Computed values

When BaSrIr4CuSb3 (space group I212121) is calculated with r2SCAN, the DOS near EF (about ±0.4 eV) is 0.518 states/eV per atom and the energy relative to the composition-weighted average of Sr2Ir4CuSb3 and Ba2Ir4CuSb3 in their P-4m2 forms is 1.427 meV per atom.
When substitutional Nb on the Pd site in delta-Pd2Al3 (space group P-3m1) (site fraction 1/18) is calculated with PBEsol, the DOS near EF (about ±0.4 eV) is 0.327 states/eV per atom.
We ran LDA on substitutional Re on the S site (site 1 of 3) in Cu2C3S3 (space group P-1) (site fraction 1/12) and found that its DOS near EF (about ±0.4 eV) is 0.307 states/eV per atom.
We ran rMGGAC on TaNb9C5 (space group P3m1) and found that its DOS near EF (about ±0.4 eV) is 0.328 states/eV per atom.
We ran OFR2 on SrIr2In2 (space group I4/mmm) and found that its DOS near EF (about ±0.4 eV) is 0.528 states/eV per atom.
We ran HSE06 on IrGa2 (space group P-62m) and found that its DOS near EF (about ±0.4 eV) is 0.208 states/eV per atom.
When substitutional Fe on the Mo site (next to 4 Se and 2 Te) in TaMoSe3Te (space group Pmm2) (Fe doping level: 25%) is calculated with r2SCAN, the DOS near EF (about ±0.4 eV) is 0.468 states/eV per atom.
We ran HSE06 on a neutral vacant Zr site (next to 3 Mg and 9 Zr) in Mg3Zr4 (space group P63/m) (supercell size: 28 atoms) and found that its DOS near EF (about ±0.4 eV) is 0.686 states/eV per atom.
We ran HSE12s on a neutral vacant Ge site (site 2 of 7) in Sn5Si2Ge7 (space group R3m) (supercell size: 42 atoms) (remark: doubtful: a label or description may not fit the structure that was computed) and found that its DOS near EF (about ±0.4 eV) is 0.166 states/eV per atom.
We ran HSE06+D3(BJ) on neutral antisite Se on the Te sublattice in Hf3S3Se2Te (space group P3m1) (supercell size: 36 atoms) and found that its DOS near EF (about ±0.4 eV) is 0.078 states/eV per atom.
When a neutral vacant Y site (site 1 of 5) in Y12In3Al (space group P4/mmm) (supercell size: 32 atoms) is calculated with r²SCAN+D3(BJ), the DOS near EF (about ±0.4 eV) is 1.129 states/eV per atom.
We ran PBEsol+D3 on substitutional Si on the Bi site in rock-salt lutetium bismuthide (Si doping level: 25%) and found that its DOS near EF (about ±0.4 eV) is 0.357 states/eV per atom.